Li4GeO3(O2) in Pm was studied in hybrid DFT (HSE06), where its calculated E_gap equals 4.08 eV.

Within r²SCAN+U, Ni4O5 in I4/m is found to have a magnetic moment per atom of 0.00 μB/atom.

K2BaMgSb2 in Pmc21 was studied in hybrid DFT (HSE06), where its cell volume per atom equals 36.0 A^3/atom.

Within r²SCAN+U+rVV10, NiInCl3 in Pnma is found to have a cell volume per atom of 22.8 A^3/atom.

RbVCl3 in P63/mmc was studied in DFT (r2SCAN), where its theoretical density equals 3.12 g/cm3, its formation energy with respect to competing phases equals -45 meV per atom and its cohesive energy equals 3.85 eV per atom.

Tm2MgS4 in Fd-3m was studied in DFT (PBE) (remark: 4f levels left out), where its calculated E_gap equals 1.91 eV.

Within DFT (PBE), cubic perovskite VKF3 is found to have an incompressibility of 68 GPa.

CuF2 in Pna21 was studied in r²SCAN+D4, where its theoretical density equals 5.01 g/cm3 and its formation energy with respect to competing phases equals 12 meV per atom. In the lab, CuF2 (P21/c) shows a density of 4.85 g/cm³.

Within DFT (r2SCAN), Fe2Pd4As in P-4m2 is found to have a heat of formation of -0.13 eV per atom.

Within DFT (r2SCAN), Be2Ta in P6/mmm is found to have an incompressibility of 179 GPa.

NiCs3O4 in I-42m was studied in DFT (r2SCAN), where its magnetic moment per atom equals 0.38 μB/atom.

Th2FeN4 in I4/mmm was studied in DFT (r2SCAN), where its magnetic moment per atom equals 0.00 μB/atom.

Zn11Cu6Y2 in R-3m was studied in DFT (r2SCAN), where its theoretical density equals 7.63 g/cm3, its formation energy with respect to competing phases equals 15 meV per atom, its cohesive energy equals 2.76 eV per atom and its density of states at the Fermi energy equals 0.34 per eV per atom.

PtPdI4 in P2_1 was studied in rev-vdW-DF2, where its magnetic moment per atom equals 0.00 μB/atom.

Within DFT (r2SCAN), Na2OsTaO6 in C2/m is found to have a theoretical density of 7.44 g/cm3, a formation energy with respect to competing phases of 9 meV per atom, a cohesive energy of 5.69 eV per atom and a density of states at the Fermi energy of 0.06 per eV per atom.

Within DFT (r2SCAN), Zr3YGdN5 in R3m is found to have an incompressibility of 222 GPa.